First-principles data

- Sc2MoO6 (P42/mnm): strained cells' stresses (r2SCAN+U) AMSET input longitudinal modulus 317 GPa
- CaPtZn2 (Cmcm): r2SCAN density 8.05 g/cm3, energy relative to the most stable decomposition products 26 meV/atom, crystal binding energy relative to isolated atoms 3.33 eV/atom, DOS at the Fermi level 0.496 per eV per atom
- SrAs2O6(10-11) (P-31m): r2SCAN E_surf 0.73 J m-2
- P2H (C2/m): optB88-vdW ΔEf 0.01 eV/atom [expt.: P4H2 (phase not stated): formation enthalpy = 28.84 kJ/mol, or 0.04982 eV/atom (298 K)]
- Sc2GeTe4 (C2/m): HSE06 calculated minimum vertical gap between the valence and conduction bands 1.27 eV, calculated band-gap energy (incl. SOC) 0.64 eV, density 5.34 g/cm3, energy relative to the most stable decomposition products 45 meV/atom
- SrAu4Zn6(11-20) (P-6m2): r2SCAN E_surf 0.90 J m-2
- Al11O15N (P1): Boltzmann equation in r2SCAN off-diagonal share of the lattice thermal conductivity at 300 K from r2SCAN Boltzmann transport 2.64 %, anisotropy factor κ_lat(max)/κ_lat(min) at T = 300 K from the BTE with the r2SCAN meta-GGA 1.16, lattice thermal conductivity along the least conductive direction at 300 K (r2SCAN) 26.1 W m-1 K-1, r2SCAN Boltzmann-equation mean phonon linewidth relative to frequency at 300 K 0.72 %, direction-averaged lattice contribution to the thermal conductivity at 300 K from Boltzmann transport theory at the r2SCAN level 28.48 W m-1 K-1
- burnt lime, temperature: 600: HSE06 phonon thermal conductivity in the direction of highest conductivity at 600 K from HSE06 Boltzmann transport calculations 11.25 W m-1 K-1, directionally averaged lattice thermal conductivity κL of the isotopically pure crystal at 600 K from the HSE06 phonon BTE 11.40 W m-1 K-1, relative contribution of four-phonon processes to the scattering of heat-carrying modes at 600 K, from the Boltzmann transport equation with HSE06 18.4 %, Λ50 at 600 K (phonon BTE, HSE06) 13.3 nm, lattice thermal conductivity along the a axis at 600 K from the Boltzmann transport equation with HSE06 11.25 W m-1 K-1, BTE-calculated LTC along the b axis at 600 K using HSE06 11.25 W m-1 K-1
- manganese thiochromite (C2/m): r2SCAN K0 71 GPa
- KInTe2 (I4/mcm), temperature: 300, mass of: K, mass: 85.5: Boltzmann equation in r2SCAN+rVV10, with K's mass set to 85.5 average lattice thermal conductivity at 300 K (BTE, r2SCAN) with the atomic mass of one element changed 1.35 W m-1 K-1, r2SCAN Boltzmann-transport lattice thermal conductivity κl along the best-conducting direction at 300 K after mass substitution on one element 2.23 W m-1 K-1, lattice thermal conductivity along the least conductive direction at 300 K (BTE, r2SCAN, one element's atomic mass modified) 0.91 W m-1 K-1, ratio of maximum to minimum directional lattice thermal conductivity at 300 K from the Boltzmann transport equation with r2SCAN and an altered atomic mass for one element 2.45, orientationally averaged lattice thermal conductivity κl at 300 K with monoisotopic elements and mass substitution on one species (Peierls–Boltzmann equation, r2SCAN) 1.36 W m-1 K-1, average phonon linewidth-to-frequency ratio at 300 K from the r2SCAN Boltzmann transport equation with the mass of one element modified 2.15 %
- Hf2PdSb3 (P-4m2): Meep, on r2SCAN WGP ER (λ = 248 nm) 32.1 dB, 248 nm transmittance as a wire-grid polarizer 49 %
- orthorhombic magnesium silicon nitride (Pna21), temperature: 300: Boltzmann equation in r2SCAN direction-averaged lattice contribution to the thermal conductivity at 300 K from Boltzmann transport theory at the r2SCAN level 58.00 W m-1 K-1, lattice thermal conductivity along the least conductive direction at 300 K (r2SCAN) 53.98 W m-1 K-1, anisotropy factor κ_lat(max)/κ_lat(min) at T = 300 K from the BTE with the r2SCAN meta-GGA 1.14, r2SCAN Boltzmann-equation mean phonon linewidth relative to frequency at 300 K 0.41 %, off-diagonal share of the lattice thermal conductivity at 300 K from r2SCAN Boltzmann transport 0.69 % [expt.: thermal conductivity = 21.9 W/(m K) (ceramic)]
- In3Se4 (P-43m): r2SCAN+rVV10 K0 30 GPa
- beta-silver gallate: HSE06 calculated minimum vertical gap between the valence and conduction bands 1.94 eV, calculated band-gap energy (incl. SOC) 1.78 eV [expt.: band gap = 2.18 eV (β, cristobalite structure)]
- Sc4BSe3 (R-3m), spin-orbit: if heavy: r2SCAN with the coupling to phonons r2SCAN electronic specific heat coefficient γ, including any spin-orbit correction 7.50 mJ/(mol K²)
- BaAu4Al4 (I4/m): r2SCAN frequency of the lowest Γ-point optical mode 22 cm-1, highest zone-centre vibrational wavenumber excluding the longitudinal-optical (LO) shift 369 cm-1
- Ba4Ta25O40 (P2/m): r2SCAN K0 200 GPa
- Ba2CuScO4 (P4/mmm): HSE06 calculated minimum vertical gap between the valence and conduction bands 3.53 eV, calculated band-gap energy (incl. SOC) 3.40 eV
- LiNi3AlO5(151) (C2/m): r2SCAN+U ionisation energy 5.21 eV
- Sr4Ti5Si4O22 (C2/m): HSE06 calculated minimum vertical gap between the valence and conduction bands 3.58 eV
- InSiAs (Imm2): r2SCAN+rVV10 K0 68 GPa
- RbMg4Bi3 (P4/mmm): r2SCAN density 5.12 g/cm3, energy relative to the most stable decomposition products -43 meV/atom, crystal binding energy relative to isolated atoms 2.28 eV/atom
- monoclinic GaAlO3: r2SCAN K0 193 GPa
- Ho3CoO6 (R-3): HSE06 (remark: 4f levels left out) calculated minimum vertical gap between the valence and conduction bands 4.48 eV